DFT results

Compound; Space group; System; Theory; Result; lab value
LiMgPt2; P4/mmm; non-spin-polarized; r2SCAN; "volumetric mass density 12.08 g/cm^3; crystal binding energy relative to isolated atoms 4.40 eV atom⁻¹; electronic DOS g(EF) 0.28 per eV per atom"; -
KSbP2S6; P21; -; r2SCAN+rVV10; "volumetric mass density 2.82 g/cm^3; ΔE vs. competing phases -37 meV per atom; crystal binding energy relative to isolated atoms 3.51 eV atom⁻¹"; -
GaWCl6; Pm; -; r2SCAN+D4; volumetric mass density 3.63 g/cm^3; -
RbNaTe; P4/nmm; -; r2SCAN+rVV10; "volumetric mass density 3.57 g/cm^3; ΔE vs. competing phases -47 meV per atom; crystal binding energy relative to isolated atoms 2.70 eV atom⁻¹"; -
BaGa2Te4; Cccm; -; r2SCAN+rVV10; "volumetric mass density 5.35 g/cm^3; ΔE vs. competing phases -47 meV per atom; crystal binding energy relative to isolated atoms 3.55 eV atom⁻¹"; -
SrMgH4; Cmc21; -; r2SCAN; "volumetric mass density 2.59 g/cm^3; ΔE vs. competing phases -6 meV per atom; crystal binding energy relative to isolated atoms 2.63 eV atom⁻¹"; -
β-lithium alanate; -; -; r2SCAN; "volumetric mass density 1.18 g/cm^3; ΔE vs. competing phases 35 meV per atom; crystal binding energy relative to isolated atoms 2.61 eV atom⁻¹"; "LiAlH4 (P21/c): cohesive energy = 1472.7 kJ/mol (298.15 K, atomisation enthalpy at 298 K); LiAlH4 (monoclinic, P21/c): density = 0.917 g/cm³"
Na3BiCo2W2O12; P1; -; r2SCAN+U; "volumetric mass density 6.86 g/cm^3; ΔE vs. competing phases 87 meV per atom"; -
Sr2NiOsO6; I4/m; -; r2SCAN; "volumetric mass density 7.16 g/cm^3; ΔE vs. competing phases -34 meV per atom; crystal binding energy relative to isolated atoms 5.42 eV atom⁻¹; electronic DOS g(EF) 0.46 per eV per atom"; -
LuScCd; P63/mmc; -; r2SCAN; "volumetric mass density 7.58 g/cm^3; ΔE vs. competing phases 6 meV per atom; crystal binding energy relative to isolated atoms 3.35 eV atom⁻¹; electronic DOS g(EF) 0.35 per eV per atom"; -
Hg2GeO4; Fddd; -; r2SCAN+rVV10; "volumetric mass density 8.90 g/cm^3; ΔE vs. competing phases 18 meV per atom; crystal binding energy relative to isolated atoms 3.47 eV atom⁻¹"; -
diruthenium phosphide (Ru2P); Pnma; -; PBE; "volumetric mass density 9.67 g/cm^3; ΔE vs. competing phases -25 meV per atom; crystal binding energy relative to isolated atoms 6.07 eV atom⁻¹; electronic DOS g(EF) 0.88 per eV per atom"; density = 9.855 g/cm³ (x-ray)
RbDySe2; R-3m; -; r2SCAN; "volumetric mass density 5.51 g/cm^3; ΔE vs. competing phases -186 meV per atom"; -
Cs2CrP2; P42/m; -; r2SCAN+rVV10; "volumetric mass density 3.83 g/cm^3; ΔE vs. competing phases 95 meV per atom; crystal binding energy relative to isolated atoms 2.92 eV atom⁻¹"; -
NiICl; I4/m; -; r2SCAN+rVV10; "volumetric mass density 4.91 g/cm^3; ΔE vs. competing phases 52 meV per atom; crystal binding energy relative to isolated atoms 3.24 eV atom⁻¹"; -
iron(III) arsenate (FeAsO4); Cmcm; -; r2SCAN+U; "volumetric mass density 4.62 g/cm^3; ΔE vs. competing phases -29 meV per atom"; FeAsO4 (monoclinic, P21/c): density = 4.32 g/cm³ (single crystal, specific gravity)
LiYGe; P-62m; -; r2SCAN; "volumetric mass density 4.56 g/cm^3; ΔE vs. competing phases -88 meV per atom; crystal binding energy relative to isolated atoms 4.01 eV atom⁻¹; electronic DOS g(EF) 0.04 per eV per atom"; -
Na3ScCl6; P42/mmc; -; r2SCAN+rVV10; "volumetric mass density 2.31 g/cm^3; ΔE vs. competing phases 51 meV per atom; crystal binding energy relative to isolated atoms 3.80 eV atom⁻¹"; -
tetragonal TlInSe2; I4/mcm; -; r2SCAN+rVV10; "volumetric mass density 7.11 g/cm^3; crystal binding energy relative to isolated atoms 3.27 eV atom⁻¹"; density = 7.18 g/cm³ (tetragonal, single crystal, 293 K)
FeB; Cmcm; -; PBE; "volumetric mass density 6.94 g/cm^3; ΔE vs. competing phases 6 meV per atom; crystal binding energy relative to isolated atoms 5.96 eV atom⁻¹; electronic DOS g(EF) 0.78 per eV per atom"; FeB (Pnma): density = 6.75 g/cm³
H3Cl3O2; Cm; -; rev-vdW-DF2; volumetric mass density 1.71 g/cm^3; -
potassium trifluoroberyllate (KBeF3); Pbcm; -; r2SCAN+rVV10; "volumetric mass density 2.77 g/cm^3; ΔE vs. competing phases 1 meV per atom; crystal binding energy relative to isolated atoms 4.90 eV atom⁻¹"; -
NaEuPO4; C2/m; -; r2SCAN; "volumetric mass density 4.86 g/cm^3; ΔE vs. competing phases 41 meV per atom; crystal binding energy relative to isolated atoms 5.36 eV atom⁻¹"; -
Li2Al3O5; P-3m1; -; r2SCAN; "volumetric mass density 3.45 g/cm^3; ΔE vs. competing phases 29 meV per atom; crystal binding energy relative to isolated atoms 5.72 eV atom⁻¹; electronic DOS g(EF) 0.00 per eV per atom"; -
RbHgP; P63/mmc; -; HSEsol; "volumetric mass density 6.06 g/cm^3; ΔE vs. competing phases 16 meV per atom"; -
Cd2Cr3RhSe8; C2/c; -; r2SCAN; "volumetric mass density 5.92 g/cm^3; ΔE vs. competing phases 10 meV per atom; crystal binding energy relative to isolated atoms 3.50 eV atom⁻¹"; -
potassium manganese trichloride (KMnCl3); Pnma; -; r2SCAN+U; "volumetric mass density 2.67 g/cm^3; ΔE vs. competing phases -12 meV per atom"; KMnCl3 (tetragonal perovskite): density = 2.67 g/cm³ (flotation in toluene)
NiMnF6; Fm-3m; -; r2SCAN+U; "volumetric mass density 3.49 g/cm^3; ΔE vs. competing phases 36 meV per atom"; -
Na2HoSi2; I4/mmm; -; r2SCAN; "volumetric mass density 4.02 g/cm^3; ΔE vs. competing phases 183 meV per atom; electronic DOS g(EF) 0.43 per eV per atom"; -
UVSe3; Pnma; -; r2SCAN; "volumetric mass density 7.72 g/cm^3; crystal binding energy relative to isolated atoms 4.95 eV atom⁻¹"; -
vacancy-ordered double perovskite rubidium hexachlorohafnate; -; -; r2SCAN+rVV10; "volumetric mass density 3.70 g/cm^3; ΔE vs. competing phases -108 meV per atom; crystal binding energy relative to isolated atoms 4.16 eV atom⁻¹"; -
SrCaPb; P-62m; -; r2SCAN; "volumetric mass density 5.17 g/cm^3; crystal binding energy relative to isolated atoms 2.96 eV atom⁻¹"; -